Y4Pd2Cu (space group R-3m, #166)
functional: DFT (r2SCAN)
mean Bader basin volume (Y): 18.0 Å³
mean Bader basin volume (Pd): 35.8 Å³
mean Bader basin volume (Cu): 23.4 Å³

Y5PtGa2 (space group Pbam, #55)
functional: DFT (r2SCAN)
mean Bader basin volume (Y): 18.3 Å³
mean Bader basin volume (Pt): 40.1 Å³
mean Bader basin volume (Ga): 36.7 Å³

Ti3CN2 (space group Immm, #71)
functional: DFT (r2SCAN)
mean Bader basin volume (Ti): 7.7 Å³
mean Bader basin volume (C): 12.2 Å³
mean Bader basin volume (N): 11.4 Å³

Sr6PoSe5 (space group C2/m)
functional: r2SCAN+rVV10
mean Bader basin volume (Sr): 19.9 Å³
mean Bader basin volume (Po): 51.8 Å³
mean Bader basin volume (Se): 42.3 Å³

L10 FePd
functional: DFT (r2SCAN)
mean Bader basin volume (Fe): 11.1 Å³
mean Bader basin volume (Pd): 16.3 Å³

Ra2MgBr6 (space group P21/c)
functional: r2SCAN+rVV10
mean Bader basin volume (Ra): 31.1 Å³
mean Bader basin volume (Mg): 5.9 Å³
mean Bader basin volume (Br): 38.8 Å³

Mo3P (space group I-42m, #121)
functional: DFT (r2SCAN)
mean Bader basin volume (Mo): 14.4 Å³
mean Bader basin volume (P): 14.6 Å³

Mn2Pt9As (space group P4/mmm)
functional: DFT (r2SCAN)
mean Bader basin volume (Mn): 9.5 Å³
mean Bader basin volume (Pt): 16.6 Å³
mean Bader basin volume (As): 13.7 Å³

CaRhZn (space group Pnma, #62)
functional: DFT (r2SCAN)
mean Bader basin volume (Ca): 13.6 Å³
mean Bader basin volume (Rh): 26.2 Å³
mean Bader basin volume (Zn): 17.4 Å³

Cs2RuCl4F2 (space group I4/mmm, #139)
functional: r2SCAN+rVV10
mean Bader basin volume (Cs): 36.4 Å³
mean Bader basin volume (Ru): 11.7 Å³
mean Bader basin volume (Cl): 30.0 Å³
mean Bader basin volume (F): 17.6 Å³

CsLiTlBr3 (space group P21/m)
functional: r2SCAN+rVV10
mean Bader basin volume (Cs): 38.7 Å³
mean Bader basin volume (Li): 3.9 Å³
mean Bader basin volume (Tl): 33.5 Å³
mean Bader basin volume (Br): 43.2 Å³

LiTlPuSe3 (space group Cmcm)
functional: r2SCAN+rVV10
mean Bader basin volume (Li): 3.5 Å³
mean Bader basin volume (Tl): 30.6 Å³
mean Bader basin volume (Pu): 20.1 Å³
mean Bader basin volume (Se): 34.5 Å³

Y3PdGe3 (space group C2/m, #12)
functional: DFT (r2SCAN)
mean Bader basin volume (Y): 16.5 Å³
mean Bader basin volume (Pd): 22.0 Å³
mean Bader basin volume (Ge): 26.1 Å³

Ag2SbSe3 (space group Cmc21, #36)
functional: r2SCAN+rVV10
mean Bader basin volume (Ag): 23.5 Å³
mean Bader basin volume (Sb): 28.8 Å³
mean Bader basin volume (Se): 31.2 Å³

Y2Pt4AuGe3 (space group P-4m2)
functional: DFT (r2SCAN)
mean Bader basin volume (Y): 15.1 Å³
mean Bader basin volume (Pt): 22.2 Å³
mean Bader basin volume (Au): 20.9 Å³
mean Bader basin volume (Ge): 15.5 Å³

K3NaU2Te6 (space group C2/m, #12)
functional: r2SCAN+rVV10
mean Bader basin volume (K): 22.5 Å³
mean Bader basin volume (Na): 10.3 Å³
mean Bader basin volume (U): 23.1 Å³
mean Bader basin volume (Te): 51.2 Å³

Ac3O4I (space group P4/mmm)
functional: DFT (r2SCAN)
mean Bader basin volume (Ac): 24.2 Å³
mean Bader basin volume (O): 16.0 Å³
mean Bader basin volume (I): 49.4 Å³

YAu4Sn2 (space group R-3m, #166)
functional: DFT (r2SCAN)
mean Bader basin volume (Y): 15.4 Å³
mean Bader basin volume (Au): 25.1 Å³
mean Bader basin volume (Sn): 19.3 Å³

TiRh2Sn2 (space group Pmmn, #59)
functional: DFT (r2SCAN)
mean Bader basin volume (Ti): 10.6 Å³
mean Bader basin volume (Rh): 20.3 Å³
mean Bader basin volume (Sn): 20.4 Å³

CaAgAlF6 (space group P-31c)
functional: DFT (r2SCAN)
mean Bader basin volume (Ag): 19.4 Å³
mean Bader basin volume (Ca): 12.3 Å³
mean Bader basin volume (Al): 3.0 Å³
mean Bader basin volume (F): 14.2 Å³

InIrSe3 (space group R-3, #148)
functional: DFT (r2SCAN)
mean Bader basin volume (In): 19.1 Å³
mean Bader basin volume (Ir): 17.9 Å³
mean Bader basin volume (Se): 25.0 Å³

C8H14N18 (space group P21/c, #14)
functional: r2SCAN+rVV10
mean Bader basin volume (C): 9.3 Å³
mean Bader basin volume (H): 4.6 Å³
mean Bader basin volume (N): 12.9 Å³

C2H7N7 (space group Pnma, #62)
functional: r2SCAN+rVV10
mean Bader basin volume (C): 7.8 Å³
mean Bader basin volume (H): 4.7 Å³
mean Bader basin volume (N): 14.4 Å³

Tl4SBrF (space group P21/m, #11)
functional: r2SCAN+rVV10
mean Bader basin volume (Tl): 29.2 Å³
mean Bader basin volume (S): 28.5 Å³
mean Bader basin volume (Br): 36.2 Å³
mean Bader basin volume (F): 14.4 Å³

AlCrS3 (space group Cmc21, #36)
functional: r2SCAN+rVV10
mean Bader basin volume (Al): 5.2 Å³
mean Bader basin volume (Cr): 9.9 Å³
mean Bader basin volume (S): 27.2 Å³

Nb4NiP (space group P4/mcc, #124)
functional: DFT (r2SCAN)
mean Bader basin volume (Nb): 15.8 Å³
mean Bader basin volume (Ni): 14.4 Å³
mean Bader basin volume (P): 15.9 Å³

V6Mn5Ge (space group Immm, #71)
functional: DFT (r2SCAN)
mean Bader basin volume (V): 11.7 Å³
mean Bader basin volume (Mn): 14.9 Å³
mean Bader basin volume (Ge): 18.8 Å³

V4Al3 (space group I4/mmm, #139)
functional: DFT (r2SCAN)
mean Bader basin volume (V): 13.6 Å³
mean Bader basin volume (Al): 15.0 Å³

PdC10N2H10Cl4 (space group C2/m, #12)
functional: r2SCAN+rVV10
mean Bader basin volume (N): 12.7 Å³
mean Bader basin volume (H): 4.7 Å³
mean Bader basin volume (Pd): 18.0 Å³
mean Bader basin volume (C): 9.6 Å³
mean Bader basin volume (Cl): 29.2 Å³

CoNi2Pt6 (space group Fmmm, #69)
functional: DFT (r2SCAN)
mean Bader basin volume (Co): 9.5 Å³
mean Bader basin volume (Ni): 9.8 Å³
mean Bader basin volume (Pt): 16.1 Å³

AgAuIn (space group P4/nmm, #129)
functional: DFT (r2SCAN)
mean Bader basin volume (Ag): 19.0 Å³
mean Bader basin volume (Au): 21.5 Å³
mean Bader basin volume (In): 17.7 Å³

Sn4SbAsTe2 (space group P2/m, #10)
functional: r2SCAN+rVV10
mean Bader basin volume (Sn): 24.5 Å³
mean Bader basin volume (Sb): 31.4 Å³
mean Bader basin volume (As): 27.6 Å³
mean Bader basin volume (Te): 35.2 Å³